{"formula": "organosilicate glass (SiCOH) with CH2 as a quarter of its bridges (modelled as Si32C16O48H32)", "case": "reaction Si-O + H2 → Si-H + H-O of one molecule with one Si-O bond, at one 1.63 Å bond picked as typical, with the attacked Si bonded to 4 O, and the leaving O to 2 Si at an angle of 128° to the bond", "xc": "PBE0-D3(BJ) on r²SCAN+rVV10 geometries", "remark": "not checked against measurements; the glass is a bond-switching model", "reactant complex energy with respect to the isolated molecule and the empty glass [eV]": -0.13}